HSE06 on r²SCAN geometries predicts that an O atom (bonded to 2 In and 2 Zn; 2.73 Å from the defect) at an O vacancy (charge +2; the missing O was bonded to 2 In and 2 Zn; nearest metals In at 2.3 Å, In at 2.5 Å, Zn at 2.5 Å, Zn at 2.7 Å and Zn at 2.8 Å) in a-In–Ga–Zn–O with cation ratio In:Ga:Zn = 5:1:3 (remark: such values missed their lab check; a learned potential made the glass; includes a lasting rearrangement of the glass) has a ¹⁷O QCC (C_Q) of -3.67 MHz.
ωB97M-V/SMD//B3LYP-D4 gives the aqueous cleavage of the Si-N bond of Si(NH2)3-NH2 (a cluster model of silicon nitride) by F⁻ (2 further explicit waters, etchant at 1 mol/L, associative path) (remark: this method missed its lab check; the change with temperature is unreliable; ωB97M-V's Si-N barriers are far below those from measured etch rates) an activation free energy at 80 °C (largest rise from the reactants or any earlier minimum) of 75.6 kJ mol⁻¹ and a log₁₀(k_TST/s⁻¹) per bond (80 °C, [etchant] = 1 M) of 1.7.
rev-vdW-DF2 predicts that the reaction AlH(CH3)2* → AlH(CH3)* + CH3* on Al/Ir-terminated IrAl(110) precovered with 3.9 Al per nm² (1.02 nm² cell) (remark: this method missed its lab check on clean surfaces' barriers; the saddle is mainly another motion than the bond's breaking) has a transition-state energy relative to the gas-phase reactant of -1.12 eV.
HSE06-D3//r²SCAN+rVV10 gives adsorbed C2H4 on a bare β-Si3N4 (0001) surface (molecular adsorption, coverage 0.67 nm⁻²) (remark: not checked against measurements; the surface is metastable, as it has a lower form) an adsorption energy (negative if bound) of -2.87 eV.
r²SCAN+rVV10 predicts that a loss peak (mostly the O-H stretch of weakly hydrogen-bonded OH bonded to Si) in the infrared difference spectrum (after less before, reacting groups only, field normal to the surface, 20 cm-1 line width) of the step O-HfCl3* + iPrOH → O-HfCl2(OiPr)* + HCl (earlier: HfCl4 binds at O-H and loses Cl as HCl) on α-cristobalite SiO2(101) with 4.9 single silanols per nm² (1.6 nm² cell) (remark: not checked against measurements; the product may have lower forms) has a lost infrared intensity, normalised to one cell and quoted for a single line of matching height of 2.4 km/mol.
transition-state theory with Eckart tunneling on ωB97M-V//ωB97X-D3(BJ) predicts that SiHCl2CH3 + HCl → SiHCl3 + CH4 (gas-phase protonolysis) (remark: this method missed its lab check on rates) has a log10 of the fraction of collisions leading to reaction at 100 °C (high-pressure limit) of -30.2, a log10 of the fraction of collisions leading to reaction at 200 °C (high-pressure limit) of -24.7, a log10 of the fraction of collisions leading to reaction at 300 °C (high-pressure limit) of -21.1 and a log10 of the fraction of collisions leading to reaction at 400 °C (high-pressure limit) of -18.6.
LAK + defect scattering theory gives interstitial N next to a vacancy of Al in Al8Mo3 (C2/m) (vacancy on the 4i Al site whose nearest neighbor is Al at 2.65 Å, cell with β = 101°) (remark: not checked against measurements; only the initial slope, as a whole at.% may add far less) a direction-averaged residual resistivity per atomic percent in the dilute limit of 1830 μΩ cm per at.%.
r²SCAN gives the recoil ejection of C from the surface of 4H-SiC(0001), with one OH on each top Si atom (kick along the outward normal to the C atom, which has 4 C-Si bonds to the surface and lies 2.67 Å below the highest atom, 0.98 nm² cell at 0 K) (remark: Bader's method divides the host's own bonds unreliably) an initial Bader charge of the C recoil atom of -2.74 e and an average net atomic charge (Bader) per Si atom bonded to it before the recoil is applied of 2.82 e.
r²SCAN gives cubic SrTiO3 (Pm-3m) with Cl on 4.17% of the O sites (2.1×10²¹ cm⁻³) (periodic array of neutral dopants, at the undoped r2SCAN lattice) (remark: the same calculation in HSE06 missed its lab check; forms that distort the whole host were lower) a spin-orbit correction to the optical effective mass m*_opt in a rigid-band model of the pristine host at equal electron density of 0.0 %.
PBEsol on HSE06 geometries gives a Cr substitutional on Ti (Cr_Ti) in rutile TiO2 (charge +1, spin 1/2, about C1 symmetry, nucleus: Ti with 6 O at 1.92 to 2.00 Å, 2.96 Å from the atom with the most spin) (remark: hardly checked against measurements for such a metal) a ⁴⁷Ti Fermi contact term a_iso of -8.57 MHz and a ⁴⁷Ti anisotropic hyperfine coupling b (A∥ = a + 2b) of -0.66 MHz.
RPBE predicts that a 3-atom Fe cluster on the bare NiAl(110) surface (most stable configuration found, no reaction with the surface) (remark: the same calculation in r2SCAN+rVV10 missed its lab check) has an Eb = [n E_adatom/slab − E_cluster/slab − (n − 1) E_slab]/n of 0.34 eV, a single-atom removal energy, referenced to an isolated adatom on the surface of 0.89 eV, an energy per atom above the bulk-metal reference of 1.05 eV and a cluster binding energy per atom with respect to atoms in vacuum (> 0 if bound) of 3.22 eV.
r²SCAN gives an O atom (bonded to 3 Ga; 3.42 Å from the defect) at an O vacancy (charge +2; the missing O was bonded to 3 Ga; nearest metals Ga at 2.1 Å, Ga at 2.6 Å, Ga at 2.7 Å, Ga at 2.9 Å and Ga at 3.8 Å) in Ga-Zn-O in the amorphous phase (Ga:Zn at. ratio 5:1) (remark: not checked against measurements; a learned potential made the glass; includes a lasting rearrangement of the glass; without the cell's charged background, about 0.2 eV higher per unit of positive charge; with the core hole its sign may differ) an initial-state chemical shift of the O 1s binding energy from its mean in the defect-free film of 0.66 eV and an initial-state ΔBE(O 1s) vs. the same atom without the defect of 0.43 eV.
HSE06 gives wurtzite GaN with Li on 16.7% of the cation sites and Ta on 16.7% of the cation sites (stress-free, one quasi-random Ga32Li8Ta8N48 cell) (remark: not checked against measurements) a lattice parameter a of 3.268 Å and a unit-cell parameter c of 5.136 Å.
RPBE gives interstitial N at the coincidence interface of Si-terminated CoSi2(111) with bcc Ta(110) (1 solute per 1.22 nm², 5:8 surface unit cell match, twist angle 24.7°, Ta strain 0.5% and -1.5%) (remark: the same calculation in r2SCAN missed its lab check; an idealized interface, with no sites tried inside the Ta; the conductor would break within itself first) a Rice-Wang strengthening energy per solute atom (positive = strengthening, negative = embrittling), solute remaining on the CoSi2 surface of 1.86 eV.
r²SCAN + one-dimensional multiphonon theory with HSE06 coupling predicts that a Pd substitutional on Ga (Pd_Ga) in monoclinic Ga2O3 (6-fold O-coordinated Ga site, mean distance 2.00 Å, total magnetic moment 0 μB for q = +1 and 1 μB for q = 0) (remark: from an extrapolated curve; other routes probably dominate; depends on where the coupling is taken; such values missed their lab check badly, and real capture can be far faster) has an electron-capture cross section of the +1 charge state at 300 K, direct multiphonon process of 3.8e-15 cm².
TASK predicts that interstitial H near the interface of SiO2 on Si0.5Ge0.5(001) strained to Si (4.0 Å into the Si0.5Ge0.5 from interface 2, bonded to 2 Si at charge +1, bonded to 1 Si at charge -1) (remark: one site in one model; its depth differs with its charge; the same calculation in HSE06 missed its lab check) has an ε(+1/-1) − E_VBM, Si0.5Ge0.5 of 0.25 eV.
optB88-vdW//rev-vdW-DF2 gives SiHCl3 on Si-terminated tetragonal WSi2(112) with 8.0 preadsorbed Cl atoms per nm² (in-plane cell area 1.24 nm²) (remark: the same calculation in rev-vdW-DF2 missed its lab check on clean surfaces; the surface itself rearranges; the layer rearranges into a lower form than its reference; may include a further rebuilding of the surface) an adsorption energy E_ads (negative = bound) of -0.54 eV and a ΔE_ads relative to the clean surface (positive = weaker adsorption) of -0.04 eV.
r²SCAN gives Zn_i diffusion in cubic Ta (Im-3m, cubic) a QTAIM charge of Zn in the ground-state configuration of -0.98 e, a local magnetic moment on Zn in the most stable configuration of 0 μ_B, a relaxation volume Ω_rel of the lowest-energy state of 20.8 Å^3 and a nearest zinc-tantalum separation in the lowest-energy state of 2.33 Å.
r²SCAN predicts that an N vacancy near the interface of SiO2 on Si3N4 (model 2) (0.4 Å into the amorphous SiO2 from interface 2, at a site bonded to 3 Si) (remark: one site in one model; includes a wider rearrangement of the stack; the defect moves or rebonds away from this site; the same calculation in HSE06 missed its lab check) has a +1/-1 CTL referenced to the VBM of amorphous Si3N4 of 1.76 eV.
r²SCAN+rVV10 with HSE06 band edges gives interstitial Ta in Bi3SbTe6 (R-3m) (an ordered alloy) (remark: a lower state may be missing; a charge may not be stable; a further charge may be stable; this method missed its lab check) a highest thermodynamically stable charge state of 5 e.
CCSD(T) with a fixed core hole on r²SCAN+rVV10 geometries predicts that an N atom (bonded to N and 2 C) of gaseous 1,1-dimethylhydrazine (Me2NNH2) (molecule in isolation) has a N 1s CLS relative to N coordinated to 3 H in an isolated NH3 molecule of 0.02 eV.
RPBE//rev-vdW-DF2 gives the reaction Ir(CH2CHCH2)3* → Ir(CH2CHCH2)2(CH2CCH2)* + H* on Ir(111) precovered with 3.1 CH2CHCH2 per nm² (1.61 nm² cell) (remark: it binds differently on the clean surface) a transition-state energy relative to that on the clean surface, both referenced to the gas phase of 2.15 eV.
r²SCAN gives As on Ga's site with added H near the interface of Al2O3 on As-terminated In0.5Ga0.5As(001) (5.5 Å beneath the top (001) surface of In0.5Ga0.5As, As-terminated, in contact with Al2O3, interface 1) (remark: one site in one model; the passivant doesn't stay bonded at the defect; this method missed its lab check) an arsenic-hydrogen bond length, charge state +1 of 1.515 Å, a harmonic As–H stretching wavenumber in charge state +1 of 2059 1/cm, an anharmonically corrected As-H stretching frequency, q = +1 of 1947 1/cm, a harmonic As-D stretch wavenumber at charge state +1 of 1466 1/cm and an As-D stretch frequency including anharmonicity, defect charge +1 of 1408 1/cm.
optB88-vdW//rev-vdW-DF2 gives the reaction CuI* + Al* → AlI* + Cu* on Al-terminated θ-CuAl2(001) precovered with 15.7 Al per nm² (in-plane cell area 1.46 nm²) (remark: the same calculation in rev-vdW-DF2 missed its lab check on clean surfaces' barriers; the surface itself rearranges; it may split as it lands; the barrier may be too low, as DFT didn't follow the whole path; DFT didn't follow the whole path) an activation energy relative to the separately adsorbed reactants of 0.36 eV.